First-principles data

1. Nb3IrPt2 (P4/mmm): DFT (PBEsol) calculated Eg 0.00 eV
2. Hf2ZrCoCu2Al3(110) slab (Amm2, No. 38), film 7.5 angstroms in thickness: WC calculated Eg 0.00 eV